DFT results

* GeHgNa2O4 [Pmm2], at 4.5 GPa: DFT-PBEsol distance from sodium to the furthest atom in its first coordination sphere 2.350 Å, volumetric strain -3.867 %